DFT results

Be10O7N2 (space group R3m) by DFT-r2SCAN → G-modulus 170 GPa, modulus of elasticity 407 GPa
CaCoRh2O5 (space group Cmcm) by r2SCAN+U → bulk modulus B0 180 GPa
Sc5CS4 (space group I4/m) by DFT-r2SCAN → formation energy from the elements -1.90 eV/atom
InWO4 (space group Pnma), element: O by HSE06, with a core hole → spread of O 1s binding energies across sites (HSE06) 0.28 eV
beryllium molybdate (space group I-4) by r2SCAN+U → mean atomic volume 19.0 Å³ per atom
zinc-blende manganese selenide (space group F-43m) by r2SCAN+rVV10 → G-modulus 14 GPa, modulus of elasticity 39 GPa
Cd2InAsS2 (space group Cmc2_1) by DFT-HSE06 → formation energy from the elements -0.60 eV/atom
NaMo3Te3 (space group P6_3/m) by DFT-r2SCAN → density 6.54 g/cm³, energy relative to competing phases -59 meV atom⁻¹, E_coh 4.04 eV/atom